First-principles data

[r2SCAN meta-GGA] a Ge dangling bond (backed by three O) near the interface of GeO2 on Ge(001), 3.7 Å into the amorphous GeO2 from interface 2, total charge 0, reaction: Ge-H + NH3 → Ge-NH2 + H2 (remark: one path at one site in one model; the bonds that change differ from those named; more than one step, with one saddle converged; the products have a lower arrangement; only H's modes are counted, with one too many at the saddle; not checked against measurements): forward-barrier shift from zero-point motion with hydrogen = -0.086 eV, zero-point energy contribution to the forward reaction barrier for deuterium = -0.061 eV, zero-point energy correction to the reverse barrier for hydrogen = 0.102 eV, ΔZPE‡_rev (D) = 0.072 eV, ZPE correction to ΔE_rxn with ordinary hydrogen (protium) = -0.188 eV, zero-point energy contribution to ΔE of reaction, with deuterium = -0.133 eV
[ωB97M-V/SMD//B3LYP-D4] acid hydrolysis of the Si–O bond in the SiO2 cluster model Si(OSiH3)F2-OSiH3 by aqueous H3O⁺, 1 M etchant, 4 more waters treated explicitly, associative channel (remark: this method missed its lab check; probably too high, as the hydronium must stay beside the bond): gas-phase electronic energy term in the Gibbs free energy barrier ΔG‡ at 25 °C = 88.6 kJ/mol, implicit solvation term in ΔG‡ (25 °C) = -80.3 kJ/mol, zero-point correction to the Gibbs free energy barrier at 25 °C = -2.7 kJ/mol, thermal enthalpy contribution to the Gibbs free energy of activation at 25 °C = -3.5 kJ/mol, −TΔ‡S (25 °C) = 63.1 kJ/mol
[r2SCAN ΔSCF on r2SCAN+rVV10 geometries] Ir(111)-(2×2) with 0.25 ML of O in fcc sites, N atom (in C2H7NSi; bonded to 2 C and Si, and to Ir of the surface) of reacted SiH3(NMe2) (split into C2H7NSi (on Ir and O), H (on Ir) and OH (with O from the slab, with no bond to the surface)), surface concentration Γ = 0.98 nm⁻² (remark: its lab check passed, but had no case like this; other products may be lower): N 1s core-level binding energy relative to EF (calibrated against one experimental peak) = 398.61 eV
[RPBE//rev-vdW-DF2] the reaction W(C6H6)2* → W(cyclo[CCHCHCHCHCH])(C6H6)* + H* on W(110): activation energy (Ea) relative to the adsorbed reactant state = 0.66 eV, transition-state energy relative to the gas-phase reactant = 0.62 eV
[HSE06 hybrid DFT] hexagonal GaN, S on the N site paired with Mn on the Ga site, charge 0, spin 5/2, about Cs symmetry, nucleus: Ga with 4 N at 1.90 to 1.96 Å, 3.22 Å from the atom with the most spin, mean of 2 alike (remark: the isotropic part lacks core polarization): ⁶⁹Ga isotropic hyperfine coupling = 11.7 MHz, Ga-69 dipolar hyperfine constant A_dip (A∥ = A_iso + 2A_dip) = 0.70 MHz
[r2SCAN with semicore states] amorphous mixed oxide of indium, gallium and zinc in the atomic proportions 1:2:1, O atom (bonded to 1 In and 2 Ga at 1.82 to 2.32 Å), undefected host, quenched structure no. 7 (remark: such values missed their lab check; a learned potential made the glass): ¹⁷O NMR quadrupolar coupling parameter C_Q = 5.77 MHz
[rev-vdW-DF2] VF5(s), chain structure, space group Pnma, 8 formula units per primitive cell (remark: this method missed its lab check on differences between like compounds; melting and decomposition are ignored; this functional's sublimation energies depend on the pseudopotentials): log₁₀(P_sat/Pa) at -175 °C = -5.7, log₁₀(P_sat/Pa) at -125 °C = 1.2, log₁₀(P_sat/Pa) at -75 °C = 4.6, log₁₀(P_sat/Pa) at 25 °C = 7.9, temperature at which the vapour pressure of the solid reaches 1 Torr = 159 K
[r2SCAN+rVV10] Si(100)-(2×1), with one H on each dimer atom, etch step (*Si)2(*SiH)Si• + CH3F(g) → (*Si)2(*SiH)SiF + CH3(g) (the dangling bond taking F from CH3F), 1.18 nm² cell (remark: its k-points omit Γ, so the gap may be too wide): calculated gap between the highest occupied and lowest unoccupied levels of the thin slab before reaction, including surface states = 1.12 eV, calculated band gap of the thin slab at the transition state, including surface states = 0.35 eV, calculated E_LUMO − E_HOMO of the reacted thin slab (surface states counted, any gas product removed) = 1.65 eV
[CCSD(T)//ωB97X-D3(BJ)] OsO2F2⁺ + O + 2e⁻ channel in electron ionization of gaseous OsO3F2 (remark: not checked against measurements; some of this molecule's thresholds have a large triples correction): thermochemical onset at 0 K = 14.09 eV
[r2SCAN on r2SCAN+rVV10 geometries] AlN(10-10) (clean surface), O atom (bonded to H and C; donating an H bond to N) of intact adsorbed hexafluoroacetylacetone (enol), surface concentration Γ = 1.08 nm⁻² (remark: at best metastable, as a reacted form is lower): net Bader charge of the oxygen atom in the ground state = -1.21 e, Bader charge on O in the core-hole state, including the charge of the hole = -0.73 e, Bader electrons gained by the adsorbate upon core-hole creation (overestimates the charge transfer) = 0.31
[r2SCAN molecular dynamics] hydroxylated monoclinic HfO2 (001) surface with a bridging-OH density of 7.6 nm⁻², recoil ejection of Hf from the surface, kick along the outward normal to the Hf atom, which has 6 Hf-O bonds to the surface and lies 1.70 Å below the highest atom, 1.06 nm² cell at 0 K, one trajectory after a recoil of 12.63 eV, the departing fragment being the kicked atoms with any ligands that hung on them, less any that have broken away (remark: may be off, as the trajectory didn't conserve energy well): backward pull on the departing fragment at 14.8 fs = 6.72 eV/Å, backward pull on the departing fragment at 31.3 fs = 4.69 eV/Å, backward pull on the departing fragment at 50.8 fs = 3.72 eV/Å, backward pull on the departing fragment at 73.3 fs = 3.92 eV/Å, backward pull on the departing fragment at 103.3 fs = 1.27 eV/Å, backward pull on the departing fragment at 145.3 fs = -0.71 eV/Å
[r2SCAN meta-GGA] amorphous oxide of Ga and Zn in the atomic ratio 2:1, Ga atom (bonded to 4 O; 3.57 Å from the defect) at an O vacancy holding one H (charge -1; as H on metal; the missing O was bonded to 3 Ga; nearest metals Ga at 1.5 Å, Ga at 1.7 Å, Ga at 2.1 Å, Zn at 3.6 Å and Ga at 3.6 Å) (remark: not checked against measurements; a learned potential made the glass; metals trap two of the electrons; without the cell's charged background, about 0.2 eV higher per unit of positive charge; with the core hole its sign may differ): initial-state chemical shift of the Ga 1s binding energy from its mean in the defect-free film = 0.07 eV, initial-state contribution to the Ga 1s binding energy shift, referenced to the same atom with no defect present = -0.30 eV
[ωB97M-V//ωB97X-D3(BJ)] entrance-channel complex of the gas-phase Al(CH3)2Cl + SiH2I2 → Al(CH3)ClI + SiH2ICH3 exchange reaction, in the singlet electronic state (remark: not checked against measurements): ΔH_298 with respect to the isolated reactants = -32.0 kJ/mol
[rev-vdW-DF2] H adatom on the stepped Rh(211) surface, H at 1.4 at./nm², strongest binding site (remark: this method missed its lab check on pure metals): E_ads(H) vs. ½ H2(g) (exothermic if < 0) = -0.59 eV
[r2SCAN on r2SCAN+rVV10 geometries] NH2- and NH-covered beta-phase Si3N4(0001) (6.0 and 6.0 per nm², respectively), O atom (in C3NiO3; bonded to C; one of 3 alike) of the adsorbed product of the step Ni(CO)4 → Ni(CO)3* + CO, surface concentration Γ = 0.67 nm⁻² (remark: the product may have lower forms): net Bader charge of the oxygen atom in the ground state = -1.18 e, peak-to-peak variation of the initial-state oxygen 1s shift among like atoms = 0.17 eV
[HISS] O vacancy decorated with H and F near the interface of amorphous HfO2 on amorphous SiO2, distance from interface 1 into the amorphous HfO2: 1.2 Å (remark: one site in one model; shallow levels aren't counted): energetically favored charge state with the Fermi level at the top of the valence band of amorphous HfO2 = 2 e, q(EF = E_CBM), a-HfO2 = 0.00 e
[RPBE] Si-terminated CoSi2(111)/Ta-terminated TaN(0001) (WC type) coincidence interface with Mn on the Co site, one solute per 0.86 nm² of interface, lattice-matched at 7:12 surface cells with a 10.9° twist, mismatch strain of -2.2% and -2.2% taken up by TaN (remark: the same calculation in r2SCAN missed its lab check; an idealized interface, with no sites tried inside the TaN; the conductor would break within itself first): Δ(2γ_int) per solute atom in the Rice-Wang model, solute on the CoSi2 fracture surface (negative = embrittling) = 0.52 eV
[r2SCAN meta-GGA] amorphous Ga2O3, Ga atom (bonded to 5 O; to 4 O without the defect; 3.50 Å from the defect) at an O vacancy holding one H (charge +1; as H on metal; the missing O was bonded to 3 Ga; nearest metals Ga at 1.7 Å, Ga at 1.9 Å, Ga at 2.3 Å, Ga at 3.0 Å and Ga at 3.7 Å) (remark: such values missed their lab check; a learned potential made the glass): ⁷¹Ga quadrupolar coupling constant C_Q = -20.5 MHz, electric field gradient asymmetry parameter = 0.62
[r2SCAN with half a core hole] amorphous mixed oxide of indium, gallium and zinc in the atomic proportions 1:3:6, O atom (neighbours Ga at 1.82 Å (which has 4 O), Zn at 1.93 Å (4 O), Zn at 1.93 Å (5 O)), quenched, defect-free, sample ID 6, 1 eV broadening applied, energy calibrant: measured ZnO peak (remark: such values missed their lab check; a learned potential made the glass): X-ray absorption onset E_onset at the O K edge (0.25 Mb criterion) = 532.25 eV, O K-edge XAS centroid (528–548 eV) = 539.15 eV, energy of the 1st of 4 peaks in the oxygen K-edge X-ray absorption spectrum = 534.7 eV, O K-edge photoabsorption peak location (no. 2 of 4) = 540.5 eV, position of the 3rd of 4 oxygen K-edge X-ray absorption peaks = 543.4 eV, position of the 4th of 4 absorption peaks at the O K edge = 546.5 eV
[LAK ΔSCF on r2SCAN geometries] amorphous In-Ga-Zn oxide (In:Ga:Zn = 4:1:1), O atom (of a hydroxyl; neighbours Zn at 2.12 Å (which has 5 O), In at 2.18 Å (5 O), In at 2.34 Å (6 O); H at 0.987 Å; 0.99 Å from the defect) at interstitial H (charge +1; as a hydroxyl; nearest metals In at 2.5 Å, Zn at 2.5 Å, In at 2.6 Å, In at 2.8 Å and In at 3.0 Å) (remark: a learned potential made the glass; without the cell's charged background, about 0.2 eV higher per unit of positive charge): O 1s XPS binding energy shift vs. the mean over O atoms in the defect-free film = 2.06 eV
[PBEsol ΔSCF on r2SCAN+rVV10 geometries] (101)-oriented α-cristobalite SiO2 with a single-silanol surface concentration of 4.9 × 10¹⁴ cm⁻², Cr atom (in CrHO3; bonded to 3 O, and to O of the surface) of the adsorbed product of the step O-CrO2Cl* + H2O → O-CrO2(OH)* + HCl (earlier: CrO2Cl2 binds at O-H and loses Cl as HCl), surface concentration Γ = 0.61 nm⁻² (remark: not checked against measurements; the product may have lower forms; less sure, as electrons probably drifted into a level that the hole pulls down; less sure for a transition metal in a compound): binding-energy shift ΔEB of the Cr 2p3/2 level from that of Cr bound to 2 O and 2 Cl in gaseous CrO2Cl2 = -1.05 eV
[r2SCAN+rVV10] non-defective Al-O bond near the Al2O3-on-Si(001) interface, 1.8 Å into the amorphous Al2O3 from interface 1, the upper (001) face of Si against Al2O3, total charge 0, reaction: Al-O + H2O → Al-OH + H-O (remark: one path at one site in one model; an end point may not be fully relaxed; more than one step, with one saddle converged; not checked against measurements): apparent reaction barrier measured from the isolated neutral site and gaseous H2O = 0.19 eV
[LAK ΔSCF on r2SCAN geometries] TiN(001)/m-ZrO2(010)/TiN(001) stack with 5.5 extra O atoms per nm², N atom (bonded to 4 Ti at 1.99 to 2.19 Å; 3.6 Å from the defect's centre; in the electrode's outer plane) at interstitial O (2.5 Å into the monoclinic ZrO2(010) from the electrode's outer plane) in a stack (remark: atoms' shifts narrowly missed their lab check; one small model of the interface; includes a wider rearrangement of the stack; atoms move off their sites): Fermi-level-referenced N 1s binding energy (calibrated with one measured line) = 396.07 eV, N 1s BE shift vs. the mean BE inside the defect-free electrode = -1.05 eV
[optB88-vdW//rev-vdW-DF2] surface reaction SiClI(a) → SiCl(a) + I(a) on the Si termination of HfSi(210) (unit cell axes b < c < a) (remark: not checked against measurements): energy of reaction with all species adsorbed separately = -0.19 eV